{"compound": "amorphous Ga-Zn oxide (Ga:Zn = 2:1)", "system": "Ga atom (bonded to 5 O; to 4 O without the defect; 3.80 Å from the defect) at interstitial H (charge -1; as H on metal; nearest metals Ga at 1.7 Å, Ga at 1.8 Å, Ga at 3.2 Å, Ga at 3.3 Å and Ga at 3.6 Å)", "method": "LAK on r2SCAN geometries", "remark": "such values missed their lab check; a learned potential made the glass; usually not the lowest form at this charge; includes a lasting rearrangement of the glass", "⁷¹Ga quadrupole coupling C_Q (eQV_zz/h) [MHz]": 23.7}